With r2SCAN, we obtain for NaHf3TaC3S2 (R3m, #160) a bulk modulus of 149 GPa. With r2SCAN, we obtain for Sc2Si2Te3Se3 (P1, #1) a bulk modulus of 19 GPa. With r2SCAN, we obtain for Hf3ZrC4 (Pm-3m, #221) a bulk modulus of 242 GPa. With r2SCAN, we obtain for Ca3Sc2Ti3O12 (Ia-3d, #230) a bulk modulus of 121 GPa. Calculations on NaPdIn2Pb2 (Cmcm, #63) with r2SCAN yield a bulk modulus of 49 GPa. With r2SCAN, we obtain for OsO2 (P42/mnm) a bulk modulus of 311 GPa. With r2SCAN, we obtain for Ag2Hg2SiSe2S3 (C2, #5) a bulk modulus of 45 GPa. Measurements on WO3 (P21/c) find a bulk modulus of 27 GPa. With r2SCAN+U, we obtain for WO3 (P-42_1m, #113) a bulk modulus of 144 GPa. With r2SCAN, we obtain for Tl2Ce4O11 (P2_1/c, #14) a bulk modulus of 153 GPa. Calculations on Mg2HfN3 (C2/m, #12) with r2SCAN yield a bulk modulus of 171 GPa. Calculations on Sr5La2Pd17 (Cmm2, #35) with r2SCAN yield a bulk modulus of 94 GPa. Calculations on Zn5Te4Se (C2, #5) with r2SCAN yield a bulk modulus of 52 GPa. With r2SCAN, we obtain for Mn2Pd5Sn (Pbam, #55) a bulk modulus of 150 GPa. Calculations on CaCu3Al2 (P6/mmm, #191) with r2SCAN yield a bulk modulus of 95 GPa. With r2SCAN+rVV10, we obtain for TaW17MoS35 (Cm, #8) a bulk modulus of 64 GPa. Calculations on Hf12Re5Os4Ag5 (P4/m, #83) with r2SCAN yield a bulk modulus of 178 GPa.